First-principles data

rhombohedral BaBiO3 by r2SCAN+rVV10 (remark: doubtful: the cell's symmetry or starting geometry may have kept it from a lower structure) → calculated smallest valence-to-conduction band gap at the same k-point 1.317 eV
Sn3S5Se [P31m], -1.5% biaxial strain in the (0001) plane by TASK → calculated smallest valence-to-conduction band gap at the same k-point 2.380 eV
Ga2AlAs3 [P3m1] by MGGAC → calculated smallest valence-to-conduction band gap at the same k-point 2.264 eV
Bi4Te4SeS [P2/m] by r2SCAN+D3(BJ) → calculated smallest valence-to-conduction band gap at the same k-point 0.583 eV
NaHf2N3 [P-3m1], +1% (0001) biaxial strain by HSE → calculated smallest valence-to-conduction band gap at the same k-point 3.652 eV, E_strained − E_unstrained 3.871 meV atom⁻¹, mean in-plane stress (negative in compression) 4.833 GPa
CdB2TiO6 [R-3] by evGW0@r2SCAN → calculated smallest valence-to-conduction band gap at the same k-point 5.620 eV
B4N2PAs [R3m], +0.8% strain applied along the [11-20] axis by HSE → calculated smallest valence-to-conduction band gap at the same k-point 1.518 eV, E_strained − E_unstrained 0.596 meV atom⁻¹, uniaxial tensile stress (negative in compression) 2.648 GPa
Mg2Zn2SSe3 [P3m1] by B1WC → calculated smallest valence-to-conduction band gap at the same k-point 2.575 eV
In2CF2 [P-3m1] by HSE → calculated smallest valence-to-conduction band gap at the same k-point 0.406 eV
PoSe2 [C2/m] by LDA → calculated smallest valence-to-conduction band gap at the same k-point 0.806 eV
NaBiF4 [I41/amd], in the AgBiF4 lattice by HSE → calculated smallest valence-to-conduction band gap at the same k-point 6.194 eV
Sr2HfSe4 [Pbam], in the Sr2HfS4 lattice by RS-DDH+SOC → calculated smallest valence-to-conduction band gap at the same k-point 1.586 eV
MgTiO3 [C2/m] by GW (G0W0@r2SCAN) → calculated smallest valence-to-conduction band gap at the same k-point 6.565 eV [lab value: MgTiO3 (geikielite, R-3): band gap 3.7 eV]
AlGaN2 [R3m] by rMGGAC → calculated smallest valence-to-conduction band gap at the same k-point 3.361 eV
CdZnSc4O8 [F-43m] by CAM-B3LYP → calculated smallest valence-to-conduction band gap at the same k-point 7.957 eV
Ga3Al2AsSb4 [Imm2], uniaxial [010] strain of +1.5%, laterally clamped by GW (G0W0@HSE06) → calculated smallest valence-to-conduction band gap at the same k-point 1.117 eV
Mg2CdZnO4 [R3m], +2% strain applied along the [0001] axis by HSE → calculated smallest valence-to-conduction band gap at the same k-point 2.930 eV
In2Ga2AlSb5 [R3m] by HSE → calculated smallest valence-to-conduction band gap at the same k-point 0.301 eV
Ag2Ga2TeSe3 [C2], in the Ag2Al2TeSe3 lattice by HSE12s → calculated smallest valence-to-conduction band gap at the same k-point 1.484 eV
CdScAlSe3Te [P1] by HSE → calculated smallest valence-to-conduction band gap at the same k-point 2.808 eV
InGaAl2P4 [Amm2] by LDA → calculated smallest valence-to-conduction band gap at the same k-point 1.213 eV
LiTaSe2 [P-6m2] by HSE → calculated smallest valence-to-conduction band gap at the same k-point 1.956 eV
La2O2BrI [P4mm] by LDA → calculated smallest valence-to-conduction band gap at the same k-point 3.206 eV
In4GaAlP6 [P3m1] by r²SCAN → calculated smallest valence-to-conduction band gap at the same k-point 1.078 eV